DFT results

ScMnFeCoC in Pmmm by SCAN+rVV10 (remark: doubtful: it includes the strain energy of another functional's geometry) => energy of mixing from ScMnCo2C and ScMnFe2C in the P4/mmm structure -14.99 meV/atom